Simulation summary

When C30H28CuN8O6S2 (P-1) is calculated with r2SCAN+rVV10, the NN C–S separation is 1.61 Å and the NN Cu–N separation is 1.96 Å.

When triclinic C10H18O4 (P-1, triclinic) is calculated with r2SCAN+rVV10, the NN C–H separation is 1.09 Å and the NN C–O separation is 1.21 Å.

We ran r2SCAN+U on monoclinic CePu2Br8 (Cm, monoclinic) and found that its NN Ce–Br separation is 2.96 Å and its NN Pu–Br separation is 2.99 Å.

When trigonal CaMn2Sb2 (P-3m1, trigonal) is calculated with r2SCAN+rVV10, the NN Mn–Sb separation is 2.71 Å and the NN Ca–Sb separation is 3.20 Å.

When monoclinic Ba2Pd6Sb (C2/m, monoclinic) is calculated with r2SCAN, the NN Pd–Sb separation is 2.69 Å and the NN Ba–Pd separation is 3.08 Å.

We ran r2SCAN+U on orthorhombic Li2TlCrF8 (Cmmm, orthorhombic) and found that its NN Cr–F separation is 1.89 Å, its NN Li–F separation is 1.97 Å and its NN Tl–F separation is 2.06 Å.

We ran r2SCAN on YNi12 (I4/mmm) and found that its Ni–Ni nearest-neighbor distance is 2.32 Å and its NN Y–Ni separation is 2.90 Å.

When Tl2Sn3Te4 (C2/m) is calculated with r2SCAN+rVV10, the NN Sn–Te separation is 2.92 Å and the NN Tl–Te separation is 3.21 Å.

We ran r2SCAN+rVV10 on triclinic AgTcCl5 (P-1, triclinic) and found that its NN Tc–Cl separation is 2.33 Å and its NN Ag–Cl separation is 2.59 Å.

When cubic Zr6PtGa (Pm-3, cubic) is calculated with r2SCAN, the Zr–Zr nearest-neighbor distance is 2.69 Å, the NN Zr–Pt separation is 3.04 Å and the NN Zr–Ga separation is 3.06 Å.

When tetragonal Sc4Zr5 (I4/mmm, tetragonal) is calculated with r2SCAN, the Zr–Zr nearest-neighbor distance is 3.17 Å and the NN Sc–Zr separation is 3.21 Å.

We ran r2SCAN+U on monoclinic Tl3CrF6 (P2_1/c, monoclinic) and found that its NN Cr–F separation is 1.92 Å and its NN Tl–F separation is 2.71 Å.

When tetragonal Mg2Co5NiB2 (P4/mbm, tetragonal) is calculated with r2SCAN, the NN Co–B separation is 2.03 Å, the NN Co–Ni separation is 2.42 Å and the NN Mg–B separation is 2.44 Å.

We ran r2SCAN on orthorhombic CaCuIn3 (Pnma, orthorhombic) and found that its NN Cu–In separation is 2.63 Å and its NN Ca–Cu separation is 3.26 Å.

We ran r2SCAN+rVV10 on rhombohedral Cs8OCl3F3 (R-3m, rhombohedral) and found that its NN Cs–O separation is 2.86 Å, its NN Cs–F separation is 3.00 Å and its NN Cs–Cl separation is 3.41 Å.

We ran r2SCAN on tetragonal Ti2Fe2RhPtAl2 (P-4m2, tetragonal) and found that its NN Ti–Fe separation is 2.58 Å, its NN Ti–Rh separation is 2.58 Å, its NN Fe–Al separation is 2.59 Å and its NN Pt–Al separation is 2.60 Å.

We ran r2SCAN+rVV10 on triclinic SrAg2ThBr8 (P-1, triclinic) and found that its NN Ag–Br separation is 2.59 Å, its NN Th–Br separation is 2.82 Å and its NN Sr–Br separation is 2.99 Å.

We ran r2SCAN on PbZr4(PO4)6 (R-3) and found that its NN P–O separation is 1.52 Å, its NN Zr–O separation is 2.02 Å and its NN Pb–O separation is 2.62 Å.

We ran r2SCAN on triclinic Pd2Au2Zn5 (P-1, triclinic) and found that its NN Pd–Zn separation is 2.58 Å and its NN Au–Zn separation is 2.63 Å.

We ran r2SCAN on tetragonal LaAu2Zn6 (P4/mmm, tetragonal) and found that its NN Au–Zn separation is 2.60 Å, its Zn–Zn nearest-neighbor distance is 2.65 Å and its NN La–Au separation is 3.29 Å.

When tetragonal LaScIn2 (P4/mmm, tetragonal) is calculated with r2SCAN, the NN Sc–In separation is 3.09 Å and the NN La–In separation is 3.43 Å.

When rhombohedral ZrRh4Zn3 (R-3m, rhombohedral) is calculated with r2SCAN, the NN Rh–Zn separation is 2.57 Å and the NN Zr–Rh separation is 2.68 Å.

When orthorhombic LiInThTe3 (Cmcm, orthorhombic) is calculated with r2SCAN+rVV10, the NN Li–Te separation is 2.74 Å, the NN Th–Te separation is 3.13 Å and the NN In–Te separation is 3.39 Å.

We ran r2SCAN on hexagonal Hf5PdSn3 (P6_3/mcm, hexagonal) and found that its NN Hf–Pd separation is 2.76 Å, its Hf–Hf nearest-neighbor distance is 2.90 Å and its NN Hf–Sn separation is 2.95 Å.

We ran r2SCAN+U+rVV10 on rhombohedral CdMn3Br8 (R-3m, rhombohedral) and found that its NN Mn–Br separation is 2.70 Å and its NN Cd–Br separation is 2.76 Å.

We ran r2SCAN on tetragonal VCoAl5 (P4/mmm, tetragonal) and found that its NN Co–Al separation is 2.41 Å, its Al–Al nearest-neighbor distance is 2.62 Å and its NN V–Al separation is 2.75 Å.

When Zr3RuGa3 (C2/m) is calculated with r2SCAN, the NN Ru–Ga separation is 2.42 Å, the Ga–Ga nearest-neighbor distance is 2.48 Å and the NN Zr–Ga separation is 2.80 Å.

When orthorhombic BaCaTa2O7 (Immm, orthorhombic) is calculated with r2SCAN, the NN Ta–O separation is 1.86 Å, the NN Ca–O separation is 2.44 Å and the NN Ba–O separation is 2.70 Å.

We ran r2SCAN on tetragonal FrTcF8 (P4/nmm, tetragonal) and found that its NN Tc–F separation is 1.89 Å and its NN Fr–F separation is 3.23 Å.

We ran r2SCAN+rVV10 on triclinic chlorobenzoic acid (C7H5O2Cl) (P-1, triclinic) and found that its NN H–O separation is 1.02 Å, its NN C–H separation is 1.08 Å, its NN C–O separation is 1.24 Å, its C–C nearest-neighbor distance is 1.38 Å and its NN C–Cl separation is 1.74 Å.

When orthorhombic MnRh (Cmmm, orthorhombic) is calculated with r2SCAN, the NN Mn–Rh separation is 2.63 Å.

We ran r2SCAN+rVV10 on monoclinic Na3NpTi2Te6 (C2/m, monoclinic) and found that its NN Ti–Te separation is 2.86 Å, its NN Na–Te separation is 3.07 Å and its NN Np–Te separation is 3.10 Å.